1. In2UCl4F2 in No. 12: r2SCAN+rVV10 magnetic moment at the U site 1.59 μB, magnetic moment at the F site -0.03 μB